{"formula": "bare (010) facet of the β polymorph of Ga2O3", "case": "ordered monolayer of C6H6O (R-OH → RO* + H*, R = phenyl, H* on a surface anion), 2.91 molecules per nm², 2 per cell", "xc": "rev-vdW-DF2", "remark": "this kind of calculation missed its lab check", "monolayer thickness d between the uppermost atoms of the uncoated substrate and of the molecules, neglecting H [Å]": 3.9}